| Compound | Symmetry | Case | Functional | Remark | Adsorption energy of F by r2SCAN [eV] |
|---|---|---|---|---|---|
| ScAl2Si | P4/mmm | (111) surface | DFT (r2SCAN) | - | -1.633 |
| Ti$_3$CO$_2$ | Fddd | - | DFT (r2SCAN) | - | -2.376 |
| Mn2CoGe | Imm2 | (112) surface | DFT (r2SCAN) | - | -1.28 |
| Cu$_7$Ge$_3$ | C2/m | (11$\bar{2}$) surface plane | DFT (r2SCAN) | - | -0.318 |
| Ti$_2$Ge | Pnma | (210) surface plane, slab: large | DFT (r2SCAN) | - | -2.729 |
| W$_2$Si | Fddd | - | DFT (r2SCAN) | - | -1.791 |
| Nb$_3$Ge$_2$ | P4/mbm | (211) surface plane | DFT (r2SCAN) | - | -2.218 |
| HfPtGe | Pnma | (210) surface plane | DFT (r2SCAN) | - | -1.981 |
| Ti4Ni2O | Fd-3m | (111) surface, slab: large | DFT (r2SCAN) | - | -3.05 |
| MnGaAl$_2$ | I4/mmm | (112) surface plane | DFT (r2SCAN) | - | -1.399 |
| TiGaAl2 | I4/mmm | (112) surface | DFT (r2SCAN) | - | -1.818 |
| TiCuAl | Amm2 | (100) surface | DFT (r2SCAN) | - | -2.05 |
| Zr3Ru3Ge2B | P-62m | (11-21) surface | DFT (r2SCAN) | - | -2.021 |
| Ti$_2$Nb$_2$C$_3$ | C2/m | (31$\bar{1}$) surface plane | DFT (r2SCAN) | - | -1.795 |
| Fe$_5$Al$_3$B$_2$ | P4/mbm | (110) surface plane | DFT (r2SCAN) | - | -2.14 |
| Cu$_8$Si | I4/mmm | (301) surface plane | DFT (r2SCAN) | - | -0.795 |
| dihafnium nitride | Pnnm | - | DFT (r2SCAN) | - | -3.605 |
| η-Ti$_4$Cu$_2$O | - | (111) surface plane | DFT (r2SCAN) | - | -3.026 |
| Ta4C3 | R3m | - | DFT (r2SCAN) | −1.93 eV on another face | -2.366 |
| Ti$_4$GaC$_2$ | Cmcm | - | DFT (r2SCAN) | −3.33 eV on another face | -2.649 |
| Ti3GeN | Cmcm | (130) surface | DFT (r2SCAN) | - | -2.809 |
| Zr$_8$C$_2$O | C2/m | (001) surface plane | DFT (r2SCAN) | - | -3.653 |
| Fe$_7$Ni | Im$\bar{3}$m | (110) surface plane | DFT (r2SCAN) | - | -1.383 |
| MgTi$_4$N$_5$ | Immm | - | DFT (r2SCAN) | - | -1.725 |
| Nb$_3$Ga$_2$ | P4/mbm | (201) surface plane, slab: large | DFT (r2SCAN) | - | -2.06 |
| Ti$_4$NbC$_4$ | I4/m | (001) surface plane | DFT (r2SCAN) | - | -2.099 |
| YCu$_4$Au$_8$ | I4/mmm | (100) surface plane, slab: large | DFT (r2SCAN) | - | -1.626 |
| Fe$_5$Ga$_2$Si | I4/mmm | (100) surface plane | DFT (r2SCAN) | - | -1.196 |
| Ni$_2$CrSe$_4$ | C2/m | (001) surface plane, slab: large | DFT (r2SCAN) | - | -0.104 |
| O-Ti$_2$NbAl | - | (001) surface plane, slab: large | DFT (r2SCAN) | - | -2.86 |
| Fe$_5$Ir | Cmmm | (010) surface plane, slab: large | DFT (r2SCAN) | - | -1.485 |
| Cu$_2$MnTe$_3$ | Pmmn | (001) surface plane, slab: large | DFT (r2SCAN) | - | 0.35 |